Relaxed structures from a DFT study of an ordered alloy with Si on 1 of 16 Cu sites in Cu (Fm-3m); neutral Cu15Si cell of symmetry Im-3m, in tension along [110]

They can include metastable forms, forms that only their symmetry keeps from distorting, and reference structures, such as a clean host or a free molecule. Many lattices were held, and may come from another functional.

The crystal with its guest (Cu15Si), relaxed in r2SCAN with the lattice free:
{"group": "Im-3m", "cell": {"a": 7.155}, "sites": [["Cu", "6b", 0, 0, 0.5], ["Cu", "24h", 0, 0.2492, 0.2492], ["Si", "2a", 0, 0, 0]]}

The crystal with its guest (Cu15Si), relaxed in r2SCAN with its tensile strain held at 1% and its other strains free:
{"group": "Fmmm", "cell": {"a": 7.092, "b": 10.132, "c": 10.219}, "sites": [["Cu", "4a", 0, 0, 0], ["Cu", "8c", 0, 0.25, 0.25], ["Cu", "8h", 0, 0.249, 0.5], ["Cu", "8i", 0, 0, 0.2505], ["Cu", "32p", 0.2493, 0.1246, 0.3754], ["Si", "4b", 0, 0, 0.5]]}

The crystal with its guest (Cu15Si), relaxed in r2SCAN with its tensile strain held at 2.5% and its other strains free:
{"group": "Fmmm", "cell": {"a": 6.999, "b": 10.16, "c": 10.371}, "sites": [["Cu", "4a", 0, 0, 0], ["Cu", "8c", 0, 0.25, 0.25], ["Cu", "8h", 0, 0.249, 0.5], ["Cu", "8i", 0, 0, 0.2503], ["Cu", "32p", 0.2493, 0.1245, 0.3755], ["Si", "4b", 0, 0, 0.5]]}

The crystal with its guest (Cu15Si), relaxed in r2SCAN with its tensile strain held at 5% and its other strains free:
{"group": "Fmmm", "cell": {"a": 6.829, "b": 10.215, "c": 10.624}, "sites": [["Cu", "4a", 0, 0, 0], ["Cu", "8c", 0, 0.25, 0.25], ["Cu", "8h", 0, 0.2487, 0.5], ["Cu", "8i", 0, 0, 0.2497], ["Cu", "32p", 0.2493, 0.1244, 0.3757], ["Si", "4b", 0, 0, 0.5]]}

The crystal with its guest (Cu15Si), relaxed in r2SCAN with its tensile strain held at 7.5% and its other strains free:
{"group": "Fmmm", "cell": {"a": 6.633, "b": 10.296, "c": 10.877}, "sites": [["Cu", "4a", 0, 0, 0], ["Cu", "8c", 0, 0.25, 0.25], ["Cu", "8h", 0, 0.2491, 0.5], ["Cu", "8i", 0, 0, 0.2492], ["Cu", "32p", 0.249, 0.1243, 0.3759], ["Si", "4b", 0, 0, 0.5]]}

The crystal with its guest (Cu15Si), relaxed in r2SCAN with its tensile strain held at 6.25% and its other strains free:
{"group": "Fmmm", "cell": {"a": 6.733, "b": 10.254, "c": 10.75}, "sites": [["Cu", "4a", 0, 0, 0], ["Cu", "8c", 0, 0.25, 0.25], ["Cu", "8h", 0, 0.2489, 0.5], ["Cu", "8i", 0, 0, 0.2495], ["Cu", "32p", 0.2491, 0.1243, 0.3758], ["Si", "4b", 0, 0, 0.5]]}

The crystal with its guest (Cu15Si), relaxed in r2SCAN with its tensile strain held at 10% and its other strains free:
{"group": "Fmmm", "cell": {"a": 6.393, "b": 10.428, "c": 11.13}, "sites": [["Cu", "4a", 0, 0, 0], ["Cu", "8c", 0, 0.25, 0.25], ["Cu", "8h", 0, 0.2496, 0.5], ["Cu", "8i", 0, 0, 0.2485], ["Cu", "32p", 0.2483, 0.1241, 0.3759], ["Si", "4b", 0, 0, 0.5]]}

The crystal with its guest (Cu15Si), relaxed in r2SCAN with its tensile strain held at 6.88% and its other strains free:
{"group": "Fmmm", "cell": {"a": 6.684, "b": 10.274, "c": 10.814}, "sites": [["Cu", "4a", 0, 0, 0], ["Cu", "8c", 0, 0.25, 0.25], ["Cu", "8h", 0, 0.249, 0.5], ["Cu", "8i", 0, 0, 0.2491], ["Cu", "32p", 0.2489, 0.1243, 0.3759], ["Si", "4b", 0, 0, 0.5]]}

The crystal with its guest (Cu15Si), relaxed in PBEsol with the lattice free:
{"group": "Im-3m", "cell": {"a": 7.136}, "sites": [["Cu", "6b", 0, 0, 0.5], ["Cu", "24h", 0, 0.2494, 0.2494], ["Si", "2a", 0, 0, 0]]}

The crystal with its guest (Cu15Si), relaxed in PBEsol with its tensile strain held at 1% and its other strains free:
{"group": "Fmmm", "cell": {"a": 7.074, "b": 10.106, "c": 10.193}, "sites": [["Cu", "4b", 0, 0, 0.5], ["Cu", "8c", 0, 0.25, 0.25], ["Cu", "8h", 0, 0.2493, 0], ["Cu", "8i", 0, 0, 0.2496], ["Cu", "32p", 0.2494, 0.1246, 0.1246], ["Si", "4a", 0, 0, 0]]}

The crystal with its guest (Cu15Si), relaxed in PBEsol with its tensile strain held at 2.5% and its other strains free:
{"group": "Fmmm", "cell": {"a": 6.986, "b": 10.125, "c": 10.345}, "sites": [["Cu", "4b", 0, 0, 0.5], ["Cu", "8c", 0, 0.25, 0.25], ["Cu", "8h", 0, 0.2492, 0], ["Cu", "8i", 0, 0, 0.25], ["Cu", "32p", 0.2493, 0.1246, 0.1246], ["Si", "4a", 0, 0, 0]]}

The crystal with its guest (Cu15Si), relaxed in PBEsol with its tensile strain held at 5% and its other strains free:
{"group": "Fmmm", "cell": {"a": 6.823, "b": 10.174, "c": 10.597}, "sites": [["Cu", "4b", 0, 0, 0.5], ["Cu", "8c", 0, 0.25, 0.25], ["Cu", "8h", 0, 0.2492, 0], ["Cu", "8i", 0, 0, 0.2506], ["Cu", "32p", 0.2492, 0.1245, 0.1244], ["Si", "4a", 0, 0, 0]]}

The crystal with its guest (Cu15Si), relaxed in PBEsol with its tensile strain held at 7.5% and its other strains free:
{"group": "Fmmm", "cell": {"a": 6.629, "b": 10.249, "c": 10.849}, "sites": [["Cu", "4b", 0, 0, 0.5], ["Cu", "8c", 0, 0.25, 0.25], ["Cu", "8h", 0, 0.2494, 0], ["Cu", "8i", 0, 0, 0.2513], ["Cu", "32p", 0.2488, 0.1244, 0.1243], ["Si", "4a", 0, 0, 0]]}

The crystal with its guest (Cu15Si), relaxed in PBEsol with its tensile strain held at 6.25% and its other strains free:
{"group": "Fmmm", "cell": {"a": 6.727, "b": 10.209, "c": 10.723}, "sites": [["Cu", "4b", 0, 0, 0.5], ["Cu", "8c", 0, 0.25, 0.25], ["Cu", "8h", 0, 0.2492, 0], ["Cu", "8i", 0, 0, 0.251], ["Cu", "32p", 0.249, 0.1244, 0.1244], ["Si", "4a", 0, 0, 0]]}

The crystal with its guest (Cu15Si), relaxed in PBEsol with its tensile strain held at 10% and its other strains free:
{"group": "Fmmm", "cell": {"a": 6.403, "b": 10.367, "c": 11.102}, "sites": [["Cu", "4b", 0, 0, 0.5], ["Cu", "8c", 0, 0.25, 0.25], ["Cu", "8h", 0, 0.25, 0], ["Cu", "8i", 0, 0, 0.2519], ["Cu", "32p", 0.2481, 0.1242, 0.1242], ["Si", "4a", 0, 0, 0]]}

The crystal with its guest (Cu15Si), relaxed in PBEsol with its tensile strain held at 8.75% and its other strains free:
{"group": "Fmmm", "cell": {"a": 6.522, "b": 10.299, "c": 10.975}, "sites": [["Cu", "4b", 0, 0, 0.5], ["Cu", "8c", 0, 0.25, 0.25], ["Cu", "8h", 0, 0.2496, 0], ["Cu", "8i", 0, 0, 0.2516], ["Cu", "32p", 0.2485, 0.1243, 0.1242], ["Si", "4a", 0, 0, 0]]}

The crystal with its guest (Cu15Si), relaxed in PBEsol with its tensile strain held at 8.12% and its other strains free:
{"group": "Fmmm", "cell": {"a": 6.577, "b": 10.272, "c": 10.912}, "sites": [["Cu", "4b", 0, 0, 0.5], ["Cu", "8c", 0, 0.25, 0.25], ["Cu", "8h", 0, 0.2495, 0], ["Cu", "8i", 0, 0, 0.2515], ["Cu", "32p", 0.2487, 0.1243, 0.1242], ["Si", "4a", 0, 0, 0]]}

The crystal with its guest (Cu15Si), relaxed in PBEsol with its tensile strain held at 7% and its other strains free:
{"group": "Fmmm", "cell": {"a": 6.672, "b": 10.231, "c": 10.799}, "sites": [["Cu", "4b", 0, 0, 0.5], ["Cu", "8c", 0, 0.25, 0.25], ["Cu", "8h", 0, 0.2492, 0], ["Cu", "8i", 0, 0, 0.2511], ["Cu", "32p", 0.249, 0.1244, 0.1243], ["Si", "4a", 0, 0, 0]]}

The crystal with its guest (Cu15Si), relaxed in RPBE with the lattice free:
{"group": "Im-3m", "cell": {"a": 7.346}, "sites": [["Cu", "6b", 0, 0, 0.5], ["Cu", "24h", 0, 0.2489, 0.2489], ["Si", "2a", 0, 0, 0]]}

The crystal with its guest (Cu15Si), relaxed in RPBE with its tensile strain held at 1% and its other strains free:
{"group": "Fmmm", "cell": {"a": 7.286, "b": 10.402, "c": 10.492}, "sites": [["Cu", "4b", 0, 0, 0.5], ["Cu", "8c", 0, 0.25, 0.25], ["Cu", "8h", 0, 0.2489, 0], ["Cu", "8i", 0, 0, 0.2493], ["Cu", "32p", 0.2488, 0.1244, 0.1244], ["Si", "4a", 0, 0, 0]]}

The crystal with its guest (Cu15Si), relaxed in RPBE with its tensile strain held at 2.5% and its other strains free:
{"group": "Fmmm", "cell": {"a": 7.201, "b": 10.424, "c": 10.648}, "sites": [["Cu", "4b", 0, 0, 0.5], ["Cu", "8c", 0, 0.25, 0.25], ["Cu", "8h", 0, 0.2488, 0], ["Cu", "8i", 0, 0, 0.2499], ["Cu", "32p", 0.2487, 0.1243, 0.1243], ["Si", "4a", 0, 0, 0]]}

The crystal with its guest (Cu15Si), relaxed in RPBE with its tensile strain held at 5% and its other strains free:
{"group": "Fmmm", "cell": {"a": 7.031, "b": 10.469, "c": 10.908}, "sites": [["Cu", "4b", 0, 0, 0.5], ["Cu", "8c", 0, 0.25, 0.25], ["Cu", "8h", 0, 0.249, 0], ["Cu", "8i", 0, 0, 0.251], ["Cu", "32p", 0.2482, 0.1242, 0.124], ["Si", "4a", 0, 0, 0]]}

The crystal with its guest (Cu15Si), relaxed in RPBE with its tensile strain held at 10% and its other strains free:
{"group": "Fmmm", "cell": {"a": 6.612, "b": 10.65, "c": 11.427}, "sites": [["Cu", "4b", 0, 0, 0.5], ["Cu", "8c", 0, 0.25, 0.25], ["Cu", "8h", 0, 0.2497, 0.5], ["Cu", "8i", 0, 0, 0.2529], ["Cu", "32p", 0.2466, 0.1238, 0.1236], ["Si", "4a", 0, 0, 0]]}

The crystal with its guest (Cu15Si), relaxed in RPBE with its tensile strain held at 6.25% and its other strains free:
{"group": "Fmmm", "cell": {"a": 6.939, "b": 10.5, "c": 11.038}, "sites": [["Cu", "4b", 0, 0, 0.5], ["Cu", "8c", 0, 0.25, 0.25], ["Cu", "8h", 0, 0.2492, 0], ["Cu", "8i", 0, 0, 0.2515], ["Cu", "32p", 0.2479, 0.1241, 0.1239], ["Si", "4a", 0, 0, 0]]}

The crystal with its guest (Cu15Si), relaxed in RPBE with its tensile strain held at 8.75% and its other strains free:
{"group": "Fmmm", "cell": {"a": 6.733, "b": 10.586, "c": 11.297}, "sites": [["Cu", "4b", 0, 0, 0.5], ["Cu", "8c", 0, 0.25, 0.25], ["Cu", "8h", 0, 0.2499, 0], ["Cu", "8i", 0, 0, 0.2525], ["Cu", "32p", 0.2471, 0.1239, 0.1237], ["Si", "4a", 0, 0, 0]]}

The crystal with its guest (Cu15Si), relaxed in RPBE with its tensile strain held at 8.12% and its other strains free:
{"group": "Fmmm", "cell": {"a": 6.791, "b": 10.555, "c": 11.232}, "sites": [["Cu", "4b", 0, 0, 0.5], ["Cu", "8c", 0, 0.25, 0.25], ["Cu", "8h", 0, 0.2496, 0], ["Cu", "8i", 0, 0, 0.2523], ["Cu", "32p", 0.2473, 0.124, 0.1238], ["Si", "4a", 0, 0, 0]]}

The crystal with its guest (Cu15Si), relaxed in RPBE with its tensile strain held at 7.5% and its other strains free:
{"group": "Fmmm", "cell": {"a": 6.841, "b": 10.537, "c": 11.168}, "sites": [["Cu", "4b", 0, 0, 0.5], ["Cu", "8c", 0, 0.25, 0.25], ["Cu", "8h", 0, 0.2495, 0], ["Cu", "8i", 0, 0, 0.2521], ["Cu", "32p", 0.2475, 0.124, 0.1238], ["Si", "4a", 0, 0, 0]]}
